NaPbAcCl6 (space group P42nm) by r²SCAN+rVV10 → ΔHf -2.2 eV atom⁻¹